r2SCAN+rVV10 gives CeSb₂ (110) [Cmce] (outermost layer CeSb₂, subsurface CeSb₂) a magnetic moment within the atomic spheres of the uppermost Ce atoms of 1.00 Bohr magnetons.

r2SCAN gives TiAu₂ (001) [I4/mmm] (outermost layer Au, subsurface Ti) a magnetic moment within the atomic spheres of the uppermost Ti atoms of 0.73 Bohr magnetons.

r2SCAN predicts that Ti₃Sn (010) [Cmcm] (outermost layer Ti, subsurface Sn) has a magnetic moment within the atomic spheres of the uppermost Ti atoms of 0.64 Bohr magnetons.

r2SCAN+U predicts that pyroxene SrCoGe₂O₆ (010) (outermost layer 2 O, subsurface Sr) has a magnetic moment within the atomic spheres of the uppermost Co atoms of 2.49 Bohr magnetons.

r2SCAN gives Co₇Ni (110) [Fm3̄m] (outermost layer half a layer of Co, subsurface Co₃Ni) a magnetic moment within the atomic spheres of the uppermost Co atoms of 2.05 Bohr magnetons and a magnetic moment within the atomic spheres of the uppermost Ni atoms of 0.83 Bohr magnetons.

r2SCAN+U predicts that AgNiF₃ (010) [Cmcm] (outermost layer Ag, subsurface 2 F) has a magnetic moment within the atomic spheres of the uppermost Ni atoms of 1.72 Bohr magnetons.

r2SCAN predicts that the (11-20) surface of La3FeSiS7 [P63] (ending in half a plane of Fe2Si2S2 over 2 S) has a magnetic moment within the atomic spheres of the uppermost Fe atoms of 2.77 Bohr magnetons.

r2SCAN predicts that Fe₂NiPdN (110) [P4/mmm] (outermost layer half a layer of Fe, subsurface NiPdN) has a magnetic moment within the atomic spheres of the uppermost Fe atoms of 2.88 Bohr magnetons, a magnetic moment within the atomic spheres of the uppermost Ni atoms of 0.36 Bohr magnetons and a magnetic moment within the atomic spheres of the uppermost Pd atoms of 0.44 Bohr magnetons.

r2SCAN+U predicts that Sc₂V₄O₉ (010) [P2/c] (outermost layer 3 O, subsurface 4 O) has a magnetic moment within the atomic spheres of the uppermost V atoms of 1.45 Bohr magnetons.

r2SCAN+U+rVV10 gives the (112) surface of Rb3Mn2Cl7 [I4/mmm] (ending in Rb over Cl and 2 Cl) a magnetic moment within the atomic spheres of the uppermost Mn atoms of 4.29 Bohr magnetons.

r2SCAN gives L12 Fe₃Pt (111) (outermost layer Fe₃Pt, subsurface Fe₃Pt) a magnetic moment within the atomic spheres of the uppermost Fe atoms of 3.25 Bohr magnetons and a magnetic moment within the atomic spheres of the uppermost Pt atoms of 0.40 Bohr magnetons.

r2SCAN gives LaCoZn₂ (100) [Cmcm] (outermost layer LaCoZn₂, subsurface LaCoZn₂) a magnetic moment within the atomic spheres of the uppermost Co atoms of 0.86 Bohr magnetons.

r2SCAN gives FeNi₃ (101̄1) [P6₃/mmc] (outermost layer FeNi, subsurface 2 Ni) a magnetic moment within the atomic spheres of the uppermost Ni atoms of 0.88 Bohr magnetons and a magnetic moment within the atomic spheres of the uppermost Fe atoms of 3.22 Bohr magnetons.

r2SCAN predicts that Nb₂VSe₄ (100) [C2/m] (outermost layer half a layer of V, subsurface Se) has a magnetic moment within the atomic spheres of the uppermost V atoms of 2.29 Bohr magnetons.

r2SCAN predicts that the (11-20) surface of Sm3MnAlS7 [P63] (ending in Sm over SmS2) (remark: 4f moments left out) has a magnetic moment within the atomic spheres of the uppermost Mn atoms of 4.16 Bohr magnetons.

r2SCAN gives the (010) surface of Sr2BiIrO6 [P21/c] (ending in O over O and Sr) a magnetic moment within the atomic spheres of the uppermost Ir atoms of 0.69 Bohr magnetons.